crystal & case & theory & remark & ¹⁷O QCC (C_Q) [MHz] & asymmetry η$_{Q}$ of the quadrupole coupling tensor \\
\hline
amorphous InGaZnO4 of low density (5.53 g/cm³) & O atom (neighbours Zn at 1.96 Å (which has 4 O), In at 2.08 Å (4 O), In at 2.13 Å (5 O), In at 2.46 Å (5 O); 2.51 Å from the defect) at an O vacancy (charge +2; the missing O was bonded to 1 In, 1 Ga and 1 Zn; nearest metals Ga at 2.0 Å, Zn at 2.1 Å, In at 2.3 Å, Ga at 2.6 Å and Ga at 3.3 Å) & LAK on r2SCAN geometries & such values missed their lab check; a learned potential made the glass; includes a lasting rearrangement of the glass & -3.39 & 0.39 \\